monoclinic SnRh2Sr2 [C2/c] was studied in r2SCAN meta-GGA, where its width of the hyperbolic region equals 0.00 eV and its mean imaginary part of the interband dielectric function from 800 to 2500 nm equals 27.

CaZn2Ti8O19 [P1] was studied in r2SCAN meta-GGA, where its computed smallest direct band-gap energy E_g,dir equals 3.06 eV.

Within r²SCAN+U, monoclinic Fe4CaBaO7 [Cc] is found to have a mean Bader charge on barium atoms of 1.60 e, a mean Bader charge on calcium atoms of 1.61 e, a mean Bader charge on iron atoms of 1.55 e and a mean Bader charge on oxygen atoms of -1.34 e.

Cs2MgPu2Se6 [C2/m] was studied in r²SCAN+rVV10, where its μ_0M_s equals 0.25 T.

cubic ZnCuTi2 [Fm-3m] was studied in r2SCAN meta-GGA, where its reflectance at a wavelength of 450 nm equals 48 %, its reflectance at a wavelength of 550 nm equals 51 %, its reflectance at a wavelength of 633 nm equals 49 % and its reflectance at a wavelength of 650 nm equals 49 %.

Within r2SCAN meta-GGA, hexagonal TiHfSi [P-62m] is found to have an interband part of Im ε(ω) at a photon energy of 3 eV of 16 and an interband part of Im ε(ω) at a photon energy of 5 eV of 9.2.

tetragonal YbSr2SbBr3 [P4/mmm] was studied in r²SCAN+rVV10, where its ΔE_f equals -1.9 eV atom⁻¹.

monoclinic YTmRb2Te4 [P2/m] was studied in r²SCAN+rVV10, where its electron effective mass equals 0.52 m₀.